Simulation summary

Crystal  Symmetry  System  Theory  Remark  Result
copper niobium telluride (CuNbTe$_2$)  P2$_1$/m  -  r²SCAN+rVV10  -  γ (most stable face and termination) 0.39 J/m2; electron work function for the energetically most favorable surface orientation and termination 4.62 eV
barium zinc oxide (BaZnO$_2$)  Cmcm  -  r2SCAN  -  total (electronic + ionic) dielectric constant 17.1
Na-Au-Zn compound NaAu$_2$Zn$_3$  P6/mmm  (10$\bar{1}$0)-oriented surface  RPBE  relaxed again to a volume 10% larger than its try's  carbon adsorption energy calculated with the RPBE functional 3.89 eV
Pr-Pd-Sn compound PrPdSn  P$\bar{6}$2m  -  r2SCAN  -  formation energy -0.96 eV atom⁻¹